| formula | case | theory | remark | result |
|---|---|---|---|---|
| MoS2 multilayer (6 layers, AbA/BcB/AbA/BcB/CaC/AbA stacking, bottom to top) | stacking sequence read from the bottom up, capital letters denote anions | r2SCAN+rVV10 | not checked against measurements | mean on-site electrostatic potential of layer 5 with respect to that of layer 4 (layers labeled from the bottom) -56.6 mV; upward e⁻ transfer (layer 4 → layer 5) 1.76 ×10¹² cm⁻²; mean on-site electrostatic potential of layer 6 with respect to that of layer 5 (layers labeled from the bottom) -62.3 mV; upward e⁻ transfer (layer 5 → layer 6) 1.82 ×10¹² cm⁻² |
| 6-layer WS2 with stacking sequence AbA-BcB-AbA-BcB-CaC-BcB | stacking sequence read from the bottom up, capital letters denote anions | r2SCAN+rVV10 | not checked against measurements | mean on-site electrostatic potential of layer 5 with respect to that of layer 4 (layers labeled from the bottom) -55.0 mV; upward e⁻ transfer (layer 4 → layer 5) 1.72 ×10¹² cm⁻²; mean on-site electrostatic potential of layer 6 with respect to that of layer 5 (layers labeled from the bottom) 45.9 mV; upward e⁻ transfer (layer 5 → layer 6) -1.65 ×10¹² cm⁻² |
| a 5-layer stack of H-MoTe2 in AbA BcB CaC BcB AbA stacking | sites lettered from the bottom, anions in capitals | r2SCAN+rVV10 | not checked against measurements | mean on-site electrostatic potential of layer 5 with respect to that of layer 4 (layers labeled from the bottom) 45.0 mV; upward e⁻ transfer (layer 4 → layer 5) -1.45 ×10¹² cm⁻² |